{"compound": "gas-phase dissociative ionization e⁻ + Rh(EtCp)(C2H4)2 → Rh(EtCp)(C2H4)⁺ + C2H4 + 2 e⁻", "method": "ωB97M-V//ωB97X-D3(BJ)", "remark": "not checked against measurements", "thermodynamic energy threshold E_thr at 0 K [eV]": 8.00}